Simulation summary

At the transition-state theory on optB88-vdW//r2SCAN+rVV10 level, MoCl5 adsorbed on SiO₂(101) (α-cristobalite, NH₂ coverage 4.9 nm⁻²) (1.63 nm² cell, gas at 10 Pa) (remark: not checked against measurements; the slab has a lower form; the surface is metastable, as it has a lower form) shows a log10 of the equilibrium site occupancy (fraction of sites) by the intact molecule at 250 °C, neglecting reactions of -0.1.